Formula & System & Theory & Remark & O K-edge XAS peak cross-section (1st of 3 peaks) [Mb] & Oxygen K-edge photoabsorption cross section at peak 2 of 3 [Mb] & O K-edge absorption cross section at the 3rd of 3 peaks [Mb] \\
\hline
amorphous InGaZnO4 of low density (4.75 g/cm³) & O atom (neighbours Zn at 2.00 Å (which has 4 O), In at 2.03 Å (6 O), In at 2.09 Å (5 O); 3.78 Å from the defect) at an O vacancy (charge 0; the missing O was bonded to 3 In; nearest metals In at 1.9 Å, In at 2.1 Å, In at 2.4 Å, Ga at 3.3 Å and Ga at 3.6 Å), 1 eV broadening, energy scale calibrated to ZnO's measured peak & LAK with a full core hole on r2SCAN geometries & not checked against measurements; a learned potential made the glass & 0.77 & 0.84 & 0.36 \\